| Crystal | Symmetry | System | Method | Remark | Result |
|---|---|---|---|---|---|
| monoclinic CoCr7Mo2Sc2 | Pm, no. 6 | far configuration | PET-OMat-S (machine-learned potential) | - | energy of the pair relative to the two isolated defects -0.030 eV |
| orthorhombic NiPdV2 | Cmmm, no. 65 | - | r2SCAN | - | compression modulus 220 GPa |
| orthorhombic In2AlCu3Y3 | Amm2, no. 38 | - | r2SCAN | - | mean bond length at the Al site for 12-fold coordination 3.022 angstrom |
| monoclinic AlCoSi | P21/m, no. 11 | point defect Pd_Co, 1/12 substitution | LDA | doubtful: it includes the strain energy of another functional's geometry | substitution energy E_sub 0.6 eV |
| α-Bi2Rh | - | (001) slab, 9.3-Å-thick slab | HSE06 | doubtful: it includes the strain energy of another functional's geometry | E_surf 0.8 J m⁻² |
| orthorhombic Al2PdPtBa | Cmme, no. 67 | (110) slab, 4.5-Å-thick slab | HISS | - | calculated VBM–CBM gap 0.0 eV |
| orthorhombic Zn3Hg2Se5 | Imm2, no. 44 | (100) slab, 4.1-Å-thick slab | HSE06 | - | calculated smallest direct gap 2.641 eV |
| MnCo2Si | P4/mmm | Sb substituting for Si, 1 in 8 | r²SCAN+rVV10 | - | density of states within about 0.4 eV of the Fermi energy 0.309 states/eV per atom; spin polarization near E_F 87.47 %; total magnetic moment per cell 41 Bohr magnetons; highest spin moment of any atom 3.250 Bohr magnetons |